* KVS2 (I-42d): DFT-r2SCAN largest local moment 1.71 μ_B, saturation magnetization 0.22 T, absolute spin polarisation at the Fermi level 100 %, min(E_non-FM) − EFM 31 meV per magnetic atom
* Fe7O8 (P-1, no. 2): r2SCAN+U largest local moment 3.97 μ_B, saturation magnetization 0.44 T, min(E_non-FM) − EFM -33 meV per magnetic atom
* vanadium difluoride (VF2) (Pbcn, no. 60): r2SCAN+U+rVV10 largest local moment 2.27 μ_B, saturation magnetization 0.00 T, min(E_non-FM) − EFM -8 meV per magnetic atom
* Pt2Er6CaPo2 (Imm2, no. 44): DFT-r2SCAN (remark: 4f moments left out) largest local moment 0.08 μ_B, saturation magnetization 0.01 T, absolute spin polarisation at the Fermi level 27 %, min(E_non-FM) − EFM 7 meV per magnetic atom